When a surface Si atom (bonded to 3 Si, and to Br and Ti of the adsorbate; 0.6 Å below the adsorbate-free surface's top heavy atom; one of 2 alike) beside reacted TiBr4 (split into Br3Ti (on Si) and Br (on Si)) on p(2×2) asymmetric-dimer reconstruction of clean Si(100) (adsorbate coverage of 0.85 per nm²) is calculated with r²SCAN+rVV10 (remark: other products may be lower), the shortest Si-Si bond distance is 2.32 Å, the longest Si-Si bond distance is 2.40 Å, the length of the Si-Br bond to the adsorbed species is 2.37 Å and the length of the Si-Ti bond to the adsorbed species is 3.10 Å.